Computed values

Compound, System, Method, Remark, Result
structurally distorted (100)-oriented cubic TaN with a bare surface, "surface Ta atom (bonded to 5 N, and to Ga of the adsorbate; 0.7 Å below the adsorbate-free surface's top heavy atom) beside reacted GaCl3 (split into Cl2Ga (on Ta) and Cl (on Ta)), coverage 0.65 × 10¹⁴ cm⁻²", RPBE ΔSCF on r2SCAN+rVV10 geometries, "its lab check passed, but had no case like this; the thin slab distorts; the surface is metastable, as it has a lower form; the slab is probably too thin, so it may be 0.4 eV off; its calibration, in a metal, may not carry over; other products may be lower", "core-level Ta 4f7/2 binding energy (from the Fermi level, calibrated to one measured line) 23.54 eV"
adsorbate-free Ta(110), "surface Ta atom (bonded to 2 H and 10 Ta, and to 2 C of the adsorbate; 0.2 Å above the adsorbate-free surface's top heavy atom) beside reacted C2H4 (split into C2H2 (on Ta) and 2 × H (on Ta)), coverage 0.81 × 10¹⁴ cm⁻²", PBEsol ΔSCF on r2SCAN+rVV10 geometries, other products may be lower, "core-level Ta 4f7/2 binding energy (from the Fermi level, calibrated to one measured line) 22.32 eV; core-level Ta 4f7/2 binding-energy shift (relative to the substrate's own line) 0.75 eV"